{"formula": "magnesium oxide", "case": "diffusion of interstitial Cr, path: the lowest for long-range travel, charge +1", "xc": "PBEsol", "remark": "the supercell may bias an open shell's anisotropy; not checked against measurements", "lowest principal value of the elastic dipole difference, saddle point minus orientation-averaged ground state (positive = expansive) [eV]": -15.9, "intermediate principal component of the activation elastic dipole, saddle point minus orientation-averaged ground state (positive if it expands the crystal) [eV]": 5.5, "max. principal value of the migration dipole tensor, transition state minus orientational average of the ground state (> 0 for expansion) [eV]": 12.3}
{"formula": "cubic boron nitride", "case": "diffusion of interstitial Sb, path: the lowest for long-range travel, charge +3", "xc": "PBEsol", "remark": "depends on the cell's size; a rival form or path lies close; not checked against measurements", "lowest principal value of the elastic dipole difference, saddle point minus orientation-averaged ground state (positive = expansive) [eV]": -10.6, "intermediate principal component of the activation elastic dipole, saddle point minus orientation-averaged ground state (positive if it expands the crystal) [eV]": 8.2, "max. principal value of the migration dipole tensor, transition state minus orientational average of the ground state (> 0 for expansion) [eV]": 46.9}